InP in F-43m, substitutional O on the P site at the In core of the Lomer edge dislocation, Burgers vector 1/2⟨110⟩, line along ⟨110⟩, glide plane (001), core structure: 5/7 ring, one defect per 16.7 Å of line
functional: dielectric-dependent r2SCAN hybrid on r2SCAN geometries
remark: the same calculation in r2SCAN missed its lab check in Si; includes the potential of a charged line, which depends on the cell; the crystal between the cell's cores is strongly sheared
defect–dislocation binding energy for q = +1, positive for attraction: 1.70 eV

Si in Fd-3m, O substituting for Si at an undissociated screw dislocation, Burgers vector 1/2⟨110⟩, line along ⟨110⟩, core structure: glide set, reconstructed with a double period, one defect per 15.4 Å of line
functional: dielectric-dependent r2SCAN hybrid on r2SCAN geometries
remark: the same calculation in r2SCAN missed its lab check
defect–dislocation binding energy for q = 0, positive for attraction: 2.48 eV